I41/a CaMoO4(001) on P43212 ZnP2(001)
functional: r2SCAN+rVV10
work of separation (WoS): 0.616 J/m^2
minimum atom–atom distance between film and substrate: 2.11 angstrom
potential step due to the interface dipole: -0.525 eV

I4/mmm Ba2HfS4(001) on Fm-3m CaTe(100)
functional: r2SCAN+rVV10
work of separation (WoS): 0.455 J/m^2
minimum atom–atom distance between film and substrate: 2.93 angstrom
potential step due to the interface dipole: -0.856 eV

I41/a SrWO4(001) on I4/mmm Sr2TiO4(001)
functional: r2SCAN+rVV10
work of separation (WoS): 0.941 J/m^2
minimum atom–atom distance between film and substrate: 2.11 angstrom
potential step due to the interface dipole: 2.78 eV

Ti₂AlN(0001) [P6₃/mmc] on top of TaP(101) [I4₁md], fit 4
functional: r2SCAN+rVV10
work of separation (WoS): 4.92 J/m^2
minimum atom–atom distance between film and substrate: 2.35 angstrom
contact potential difference Φ(Ti₂AlN) − Φ(TaP): 0.183 eV

Mo₂N(001) [I4₁/amd] on top of BN(0001) [P6₃/mmc]
functional: r2SCAN+rVV10
remark: this method failed a lab check: work of separation
work of separation (WoS): 0.709 J/m^2

Zn(0001) [P6₃/mmc] on top of RhSi(110) [P2₁3]
functional: r2SCAN+rVV10
work of separation (WoS): 1.84 J/m^2
minimum atom–atom distance between film and substrate: 2.37 angstrom
contact potential difference Φ(Zn) − Φ(RhSi): -0.736 eV

Fm-3m BaO(100) on Fd-3m C(100)
functional: r2SCAN+rVV10
work of separation (WoS): 0.731 J/m^2
minimum atom–atom distance between film and substrate: 2.95 angstrom

Fm-3m KBr(100) on P4/nmm WO3(001)
functional: r2SCAN+rVV10
work of separation (WoS): 0.151 J/m^2
minimum atom–atom distance between film and substrate: 2.75 angstrom
potential step due to the interface dipole: -0.494 eV

VIr₃(111) [Pm-3m] on top of ScB₁₂(111) [Fm-3m]
functional: r2SCAN+rVV10
work of separation (WoS): 6.11 J/m^2
minimum atom–atom distance between film and substrate: 2.22 angstrom
contact potential difference Φ(VIr₃) − Φ(ScB₁₂): -0.503 eV

WSe₂(0001) [P6₃/mmc] on top of BaSe₃(100) [P-42₁m]
functional: r2SCAN+rVV10
work of separation (WoS): 0.274 J/m^2
minimum atom–atom distance between film and substrate: 3.18 angstrom
potential step due to the interface dipole: -0.130 eV

FeP₂(101) [Pnnm] on top of NaInSe₂(10-14) [R-3m]
functional: r2SCAN+rVV10
work of separation (WoS): 1.07 J/m^2
minimum atom–atom distance between film and substrate: 2.55 angstrom
potential step due to the interface dipole: 0.674 eV

CuAl(001) [C2/m] on top of Pd(100) [Fm-3m]
functional: r2SCAN+rVV10
work of separation (WoS): 5.24 J/m^2
minimum atom–atom distance between film and substrate: 2.42 angstrom
contact potential difference Φ(CuAl) − Φ(Pd): -1.30 eV